HSEsol run on SnPt2U2 (P4/mbm, No. 127) finished: magnetic moment = 0.9 μB per atom